BiAg₂BaSb in P4/nmm, tetragonal
functional: r²SCAN+rVV10
position of the reflectivity dip: 720 nm
reflectivity at the dip: 31 %

In₄CuIr in I4/mcm, tetragonal
functional: r2SCAN
product of resistivity and electron mean free path along the least favourable axis: 17.0 ×10⁻¹⁶ Ω m²

Zn2Ga in Cmcm
functional: r2SCAN
N(EF): 0.27 per eV per atom

Al₃CuBa in I4mm, tetragonal
functional: r2SCAN
volume: 22.0 Å^3/atom

Au₃Cu₆Ge in P2₁/m, monoclinic
functional: r2SCAN
Cu 3d electron count per atom (filled states): 9.8
mean energy of the filled copper 3d states measured from the Fermi level: -2.85 eV
Au 5d electron count per atom (filled states): 9.7
mean energy of the filled gold 5d states measured from the Fermi level: -4.98 eV
Ge 4s electron count per atom (filled states): 1.6
mean energy of the filled germanium 4s states measured from the Fermi level: -8.72 eV

Ti₂Ge in Pnma, orthorhombic
functional: r2SCAN
product of resistivity and electron mean free path along the least favourable axis: 62.3 ×10⁻¹⁶ Ω m²

MnZnPr₂O₆ in C2/m, monoclinic
functional: r²SCAN+U shifted to the HSE06 gap
static refractive index n(0): 2.29
clamped-ion dielectric permittivity ε(∞): 5.25
real refractive index (589 nm): 2.39
long-wavelength refractive-index anisotropy: 0.055
optical birefringence at 589 nm: 0.060
Abbe coefficient: 18

EuHfSi2O7 in C2
functional: r²SCAN shifted to the HSE06 gap
calculated absorption threshold measured from the band-gap energy: 0.21 eV
photon energy at which the direct absorption coefficient reaches 10 μm⁻¹: 3.21 eV
coefficient of direct absorption for 589 nm light: 0.00 per μm
maximum theoretical PV efficiency for a 0.5-micrometer-thick absorber (direct absorption only): 5.3 %

RhMnTiHf in P4mm, tetragonal
functional: r2SCAN
product of resistivity and electron mean free path along the least favourable axis: 46.2 ×10⁻¹⁶ Ω m²

Ga₂Pd₃Ca₃ in Cmcm, orthorhombic
functional: r2SCAN
product of resistivity and electron mean free path along the least favourable axis: 42.0 ×10⁻¹⁶ Ω m²

PtSbS in P213
functional: r2SCAN
Sb-site Vzz: 29.0 ×10²¹ V/m²
EFG asymmetry parameter η at the Sb site: 0.00
abs(CQ) for Sb: 381 MHz
highest Sb NQR frequency: 114 MHz
S-site Vzz: 2.13 ×10²¹ V/m²
EFG asymmetry parameter η at the S site: 0.00

PtPd₂Ni₃ in P1̄, triclinic
functional: r2SCAN
μ_Pt: 0.36 μB

orthorhombic perovskite barium hafnium sulfide
functional: r2SCAN
stiffness matrix element C44: 36.5 GPa
stiffness matrix element C55: 31.6 GPa
stiffness matrix element C66: 46.1 GPa

AlVO4 in I-4
functional: r²SCAN shifted to the HSE06 gap
photon energy at which the direct absorption coefficient reaches 1 μm⁻¹: 5.18 eV
calculated absorption threshold measured from the band-gap energy: 0.17 eV
photon energy at which the direct absorption coefficient reaches 10 μm⁻¹: 5.21 eV
coefficient of direct absorption for 589 nm light: 0.00 per μm
maximum theoretical PV efficiency for a 0.5-micrometer-thick absorber (direct absorption only): 0.0 %

C₇H₆ClFN₂S in P1̄, triclinic
functional: r²SCAN+rVV10
energy separation ΔE to the next valence band: 0.02 eV

UCu₂K₂S₄ in C2/m, monoclinic
functional: r2SCAN
first-neighbor distance r(Cu–S): 2.32 Å
first-neighbor distance r(U–S): 2.71 Å
first-neighbor distance r(K–S): 3.20 Å

Sn₅CaSe₆ in C2/m, monoclinic
functional: r²SCAN+rVV10
effective mass of electrons at an angle of 13° to the crystallographic a axis: 0.14 m_0
electron mass transverse to that direction: 0.22 m_0

Au₂CaBaGe₂ in P3̄m1, trigonal
functional: r2SCAN
abs(CQ) for Ca: 1.61 MHz
highest Ca NQR frequency: 0.345 MHz
Ge-site Vzz: 8.63 ×10²¹ V/m²
EFG asymmetry parameter η at the Ge site: 0.00
abs(CQ) for Ge: 40.9 MHz
highest Ge NQR frequency: 6.82 MHz

RbYGeS4 in P21/m
functional: r²SCAN+rVV10 shifted to the HSE06 gap
photon energy at which the direct absorption coefficient reaches 1 μm⁻¹: 3.68 eV
calculated absorption threshold measured from the band-gap energy: 0.54 eV
photon energy at which the direct absorption coefficient reaches 10 μm⁻¹: 4.24 eV
coefficient of direct absorption for 589 nm light: 0.00 per μm
maximum theoretical PV efficiency for a 0.5-micrometer-thick absorber (direct absorption only): 0.8 %

Ga₃Au₄MgLa₂ in P4̄m2, tetragonal
functional: r2SCAN
N(EF): 0.57 per eV per atom

PtCo₂Cs₂Se₄ in Fmmm, orthorhombic
functional: r²SCAN+rVV10
mh* along b: 2.5 m_0
hole effective mass along a: 6.2 m_0
c-axis hole effective mass: 38 m_0

Ga₂MgLa₂ in P4/mbm, tetragonal
functional: r2SCAN
shortest Ga–Ga distance: 2.66 Å
first-neighbor distance r(Mg–Ga): 3.03 Å
first-neighbor distance r(La–Ga): 3.19 Å

TiCuRbSeS₂ in P2₁/m, monoclinic
functional: r2SCAN
first-neighbor distance r(Cu–S): 2.25 Å
first-neighbor distance r(Ti–S): 2.36 Å
first-neighbor distance r(Ti–Se): 2.62 Å
first-neighbor distance r(Rb–S): 3.35 Å

C12H12CoN10O10S2 in P-1
functional: r²SCAN+rVV10
Co 3d electron count per atom (filled states): 7.2
normalized first moment of the occupied Co 3d projected density of states about the VBM: -1.80 eV
C 2p electron count per atom (filled states): 2.6
normalized first moment of the occupied C 2p projected density of states about the VBM: -6.04 eV
O 2p electron count per atom (filled states): 4.6
normalized first moment of the occupied O 2p projected density of states about the VBM: -4.78 eV

Ba3Ru2O7 in I4/mmm
functional: r2SCAN
width of the hyperbolic region: 0.41 eV
average imaginary part of the interband relative permittivity (800–2500 nm): 5.5

Cs3CaHg2Cl9 in P-3m1
functional: r²SCAN+rVV10 shifted to the HSE06 gap
calculated absorption threshold measured from the band-gap energy: 0.23 eV
photon energy at which the direct absorption coefficient reaches 10 μm⁻¹: 3.85 eV
coefficient of direct absorption for 589 nm light: 0.00 per μm
maximum theoretical PV efficiency for a 0.5-micrometer-thick absorber (direct absorption only): 8.9 %

Sc2InSe in R-3m
functional: r2SCAN
volume: 22.4 Å^3/atom

Ni₃La₄C₅ in C2/m, monoclinic
functional: r2SCAN
La 5d projected DOS at the Fermi level (states/eV per La atom): 0.64
La 4f projected DOS at the Fermi level (states/eV per La atom): 0.076
Ni 3d projected DOS at the Fermi level (states/eV per Ni atom): 0.41
C 2p projected DOS at the Fermi level (states/eV per C atom): 0.21

Sn₅BiTe₄ in I4/mmm, tetragonal
functional: r²SCAN+rVV10
stiffness matrix element C11: 87.3 GPa
stiffness matrix element C12: 53.0 GPa
stiffness matrix element C13: 6.5 GPa
stiffness matrix element C33: 124 GPa
stiffness matrix element C44: 13.5 GPa
stiffness matrix element C66: 60.2 GPa

Al₅InSc₂ in Amm2, orthorhombic
functional: r2SCAN
Sc 3d projected DOS at the Fermi level (states/eV per Sc atom): 0.74
In 5s projected DOS at the Fermi level (states/eV per In atom): 0.071
In 5p projected DOS at the Fermi level (states/eV per In atom): 0.24
Al 3p projected DOS at the Fermi level (states/eV per Al atom): 0.26

Cs2TaCl4F2 in C2/m
functional: r²SCAN+rVV10
volume: 28.3 Å^3/atom

UBa₂As₃ in C2/m, monoclinic
functional: r²SCAN+rVV10 shifted to the HSE06 gap
n(589 nm) nearly ⊥ bc: 3.31
real part of the refractive index for E ∥ b at 589 nm: 3.27
principal refractive index at 589 nm (axis inclined 3° to c): 3.18